Computed values

Formula; System; Theory; Remark; Result
(001) facet of monoclinic-phase HfO2, fluorinated to 7.6 bridging F per nm²; "Cl atom (bonded to Al, and to Hf of the surface; one of 2 alike) of intact adsorbed AlCl3, coverage 0.95 × 10¹⁴ cm⁻²"; HSE06 ΔSCF on r2SCAN+rVV10 geometries; "not checked against measurements; one of several forms of this termination; the surface is metastable, as it has a lower form"; Cl 2p3/2 XPS chemical shift referenced to the Cl atom bonded to Al in the free AlCl3 molecule -1.58 eV
Si0.5Ge0.5(100)-2×1 with 1 ML of Cl (one on every dimer atom); "Cl atom (in CH3AlCl; bonded to Al) of reacted AlMe2Cl (split into CH3AlCl2 (with Cl from the slab, on Cl) and CH3 (on Si)), coverage 0.82 × 10¹⁴ cm⁻²"; r2SCAN ΔSCF on r2SCAN+rVV10 geometries; "not checked against measurements; one random arrangement of the alloy; other products may be lower"; "Cl 2p3/2 core-electron binding-energy shift relative to molecular dimethylaluminium chloride in the gas phase, Cl bound to Al -1.13 eV; initial-state part of the Cl 2p3/2 shift (relative to Cl bonded to Al in gaseous AlMe2Cl) 0.21 eV; final-state (screening) part of the Cl 2p3/2 shift (relative to Cl bonded to Al in gaseous AlMe2Cl) -1.34 eV"